Simulation summary

Ir₃CuBe₄ (space group No. 229), Hᵢ defect
functional: r²SCAN
remark: in a cell of 16 atoms
binding energy for single-H insertion: -0.50 eV
lattice volume expansion due to a single hydrogen interstitial: 3.1 Å^3

Ti₂FeZn₂ (space group No. 139)
functional: r²SCAN
mass per unit volume: 6.46 g/cm^3
decomposition energy (negative if stable): 95 meV atom⁻¹
cohesive energy (E_coh): 3.57 eV/atom
electronic density of states at the Fermi level N(E_F): 0.57 per eV per atom

Ba₃SiO₅ (tribarium silicate) (space group No. 140), (100) slab
functional: r²SCAN
remark: on (100), with the saddle 0.04 eV below the gas
kinetic barrier to dissociative adsorption of H₂ gas with the r2SCAN meta-GGA: 0 eV

Cd₂TeS (space group No. 160), start: r²SCAN
functional: GW (G0W0@r²SCAN)
calculated bandgap: 1.16 eV

Cd₂ZnO₃ (space group No. 44), La_Cd defect
functional: a hydrogen-like model (on r²SCAN's band mass)
remark: a hydrogen-like estimate
HSE06-calculated depth ΔE of the deepest defect level from the closer of E_c and E_v: 0.01 eV
ionisation energy of the La donor (E_CBM − E_D) from HSE06: 0.01 eV

gadolinium aluminum garnet (Gd₃Al₅O₁₂)
functional: r²SCAN
ΔE_f: -3.52 eV/atom

TlCrS₂ (space group No. 166)
functional: HSE
calculated direct gap E_g^dir: 1.68 eV

Ta2V4O9 (space group P-3c1), (10-11) surface
functional: r²SCAN
specific surface energy: 1.64 J/m^2

Ni₇CuGe₂Si₂ (space group No. 189)
functional: r²SCAN
cell volume per atom: 11.5 A^3/atom

Y₂RhSe (space group No. 166)
functional: r²SCAN
ΔE_f: -1.38 eV/atom

BiAsTe₃ (space group No. 43)
functional: G0W0 with spin-orbit coupling
calculated bandgap: 0.42 eV

Cr₅Se₈ (space group No. 12)
functional: r²SCAN
site magnetic moment (max.): 2.91 Bohr magnetons
saturation magnetisation μ_0M_s: 0.55 T
absolute value of the spin polarization at E_F: 96 %
energy change from FM to the most stable non-FM ordering: 19 meV per magnetic atom